Computed values

Calculations on the reaction O-H* + Hf(OiPr)4 → O-Hf(OiPr)3* + iPrOH (Hf(OiPr)4 = tetraisopropoxohafnium) at a full inhibitor layer of bis(dimethylamino)dimethylsilane (bound by SiMe2(NMe2)2 + H* → SiC4H12N* + C2H7N; 2.1 per nm²), less one molecule per cell, on amorphous SiO2 with 4.1 OH per nm² (1.45 nm² cell) with optB88-vdW//r2SCAN+rVV10 (remark: not checked against measurements; one patch of a glass that a learned potential made; the reference layer relaxed to a lower form; the separated products may be too high; the slab has a lower form) yield a ΔE, separated reactants → separated products of -1.15 eV.
Calculations on an O atom (bonded to 1 In, 1 Ga and 1 Zn; 3.70 Å from the defect) at interstitial H (charge +1; as a hydroxyl; nearest metals Zn at 2.3 Å, Zn at 2.4 Å, In at 2.6 Å, Zn at 2.7 Å and Ga at 2.9 Å) in low-density a-InGaZnO4 (ρ = 4.75 g/cm³) with LAK on r2SCAN geometries (remark: such values missed their lab check; a learned potential made the glass) yield a ¹⁷O NMR quadrupolar coupling parameter C_Q of -2.04 MHz.
With HSE06, we obtain for a defect pair of a substitutional nitrogen impurity at the oxygen site and a substitutional carbon impurity at the oxygen site in monoclinic HfO2 (charge 0, spin 1/2, on the O site with 4 Hf at a mean 2.20 Å and the O site with 3 Hf at a mean 2.08 Å, about C1 symmetry, nucleus: N with 1 C at 1.46 Å and 4 Hf at 2.09 to 2.55 Å, part of the defect, 1.46 Å from the atom with the most spin) (remark: this charge is never the stable one) an isotropic hyperfine parameter A_iso of ¹⁴N of 3.10 MHz, a nitrogen-14 anisotropic hyperfine parameter (A∥ − a)/2 of 7.69 MHz, a quadrupolar coupling constant CQ for nitrogen-14 of 2.67 MHz, a η_EFG of 0.61, a Voronoi spin population of the atom of 0.156 electrons and a net s-electron spin within the atom's projector augmented-wave sphere of 0.003 electrons.
Calculations on SiCl4 adsorbed on bare Mo(110) (coverage 0.89 per nm², intact) with r2SCAN+rVV10 (remark: this method missed its lab check; at best metastable, as a reacted form is lower in r2SCAN+rVV10) yield an Ead (negative values indicate attraction to the surface) of -0.77 eV.
With harmonic transition-state theory on rev-vdW-DF2, we obtain for the reaction cyclo[CH2CH2CH2CH2CH2CH]* → cyclo[CH2CH2CH2CH2CHCH]* + H* on Ru(0001) (remark: this method missed its lab check on barriers) a base-10 logarithm of the forward reaction rate constant in s⁻¹ at 200 °C of 10.9, a base-10 logarithm of the forward reaction rate constant in s⁻¹ at 300 °C of 11.3, a base-10 logarithm of the forward reaction rate constant in s⁻¹ at 400 °C of 11.6 and a 300 °C reverse rate constant per site at unit coverages, log10(k/s⁻¹) of 6.1.
Calculations on the reaction Mo((CH3)3CN)N* → MoN* + (CH3)3CN* on Mo/N-terminated β-Mo2N(001) with RPBE//rev-vdW-DF2 (remark: the program warned about an electronic state) yield a forward barrier Ea,fwd, referenced to the adsorbed reactant of 1.30 eV.
Calculations on the SiN(CH3)2* + H* → HN(CH3)2* + Si* step on the Si-terminated (10-12) facet of NbSi2 with rev-vdW-DF2 (remark: this method missed its lab check; the saddle is only one stage's, and another may be higher; DFT didn't follow the whole path) yield an ETS − EIS, with the reactants adsorbed separately as the initial state of 1.37 eV.
With HSE06-D3(BJ)//r2SCAN+rVV10 with a ωB97M-V cluster correction, we obtain for the reaction GeH3(g) + H* → GeH4(g) (abstraction by a radical) at a surface Si atom on H-passivated Si(110) (1.25 nm² supercell) (remark: r2SCAN+rVV10 missed its lab check on barriers; no saddle was found) a ΔE‡_overall, largest rise from any state to a subsequent one, desorption step included of 0.21 eV.